Calculated properties

Within DFT-r2SCAN, Ti5Al2CN2 [R3m] is found to have a net spin moment of 0.00 Bohr magnetons per atom.